{"formula": "perovskite-phase SrTiO3 with Ca occupying 1 of the Sr sites in 8 formula units", "case": "zero applied stress", "xc": "r2SCAN+rVV10", "remark": "not checked against measurements", "E − 0.875 E(perovskite SrTiO3) − 0.125 E(perovskite CaTiO3) [meV per formula unit]": 33.5}